[r2SCAN+rVV10] 8-formula-unit perovskite CaTiO₃ supercell with 1 K for Ca and 1 Ta for Ti, SQS, no configurational averaging, zero stress, space group: P1 (remark: not checked against measurements): ECoN(K) = 9.7, maximum atomic displacement of K relative to its ideal position = 0.05 Å, average length of the bonds to titanium = 1.950 Å, shortest Ti–X bond (X = any bonded atom) = 1.849 Å, ECoN(Ti) = 5.9, maximum atomic displacement of Ti relative to its ideal position = 0.11 Å